oxygen at the coincidence-lattice interface of rhodium (111) with the nitrogen-terminated (0001) face of WC-type TaN, solute occupying an Rh site 1.9 Å from the interface plane, one per 1.00 nm², surface cells matched 16:13, rotated by 13.9°, TaN strained 1.5% and 1.5% by r²SCAN (remark: not checked against measurements; an idealized interface, with no sites tried inside the TaN; the solute relaxes over 1 Å off that site) -> solute binding energy relative to an interstitial site in bulk Rh, negative if bound -0.93 eV
O solute at the Rh(111)∥bcc-Ta(110) CSL interface, areal solute density 1/0.75 nm⁻², commensurate 6:5 surface cells, θ = 19.5°, ε(Ta) = -0.4%, -2.4% by RPBE (remark: not checked against measurements; an idealized interface, with no sites tried inside the Ta) -> minimum segregation energy over all sites, relative to an interstitial site in bulk Rh (negative if bound) -4.36 eV
oxygen at the coherent Rh(111)//Ru(0001) interphase boundary, areal solute density 1/0.75 nm⁻², commensurate 1:1 surface cells, θ = 0°, ε(Ru) = -0.6%, -0.6% by r²SCAN (remark: not checked against measurements; an idealized interface, with no sites tried inside the Ru) -> minimum segregation energy over all sites, relative to an interstitial site in bulk Rh (negative if bound) -0.22 eV
B at the Rh(111)/N-terminated wurtzite AlN(000$\bar{1}$) coincidence interface, areal solute density 1/0.75 nm⁻², commensurate 4:3 surface cells, θ = 30°, ε(AlN) = -0.1%, -0.1% by RPBE (remark: not checked against measurements; an idealized interface, with no sites tried inside the AlN) -> minimum segregation energy over all sites, relative to an interstitial site in bulk Rh (negative if bound) -0.36 eV
B at the coincidence interface of Rh(111) with Si-terminated 3C-SiC(111), one solute atom per 0.75 nm², matched at 4:3 surface cells, rotated by 30°, SiC strained by 0.7% and 0.7% by RPBE (remark: not checked against measurements; an idealized interface, with no sites tried inside the SiC) -> minimum segregation energy over all sites, relative to an interstitial site in bulk Rh (negative if bound) -0.29 eV
C at the coincidence interface of Rh(111) with β-Si3N4(0001), most stable interstitial site, one solute atom per 1.56 nm², matched at 25:3 surface cells, rotated by 30°, Si3N4 strained by 2% and 2% by r²SCAN (remark: not checked against measurements; an idealized interface, with no sites tried inside the Si3N4) -> solute binding energy relative to an interstitial site in bulk Rh, negative if bound -0.89 eV
C-doped Σ3 (111)[1$\bar{1}$0] symmetric tilt grain boundary of fcc Rh, solute coverage of one atom per 0.75 nm² by RPBE (remark: the same calculation in r2SCAN missed its lab check) -> minimum segregation energy over all sites, relative to an interstitial site in bulk Rh (negative if bound) 0.00 eV
N segregant at the O-terminated Rh(111)/SiO$_{2}$(0001) coincidence interface (SiO$_{2}$ as α-quartz), areal solute density 1/0.81 nm⁻², commensurate 13:4 surface cells, θ = 13.9°, ε(SiO$_{2}$) = -1.5%, -1.5% by RPBE (remark: not checked against measurements; an idealized interface, with no sites tried inside the SiO2) -> minimum segregation energy over all sites, relative to an interstitial site in bulk Rh (negative if bound) -0.92 eV
O at the coincidence interface of Rh(111) with TiN(001), substituting for Rh 0.8 Å from the interface plane, one solute atom per 1.00 nm², matched at 16:11 surface cells, rotated by 4.3°, TiN strained by 2.4% and -0.8% by r²SCAN (remark: not checked against measurements; an idealized interface, with no sites tried inside the TiN) -> solute binding energy relative to an interstitial site in bulk Rh, negative if bound -1.79 eV
C at the coincidence interface of Rh(111) with Ti(0001), one solute atom per 1.00 nm², matched at 16:13 surface cells, rotated by 13.9°, Ti strained by 1.6% and 1.6% by RPBE (remark: not checked against measurements; an idealized interface, with no sites tried inside the Ti; a lower structure may exist) -> minimum segregation energy over all sites, relative to an interstitial site in bulk Rh (negative if bound) -0.49 eV
O at the coincidence interface of Rh(111) with two sheets of graphene, 0.81 nm² per solute atom, 13:16 coincidence of surface unit cells, 13.9° in-plane rotation, strain in graphene of -1.6% and -1.6% by RPBE+D4 (remark: not checked against measurements; an idealized interface, with no sites tried inside the graphene) -> minimum segregation energy over all sites, relative to an interstitial site in bulk Rh (negative if bound) -3.36 eV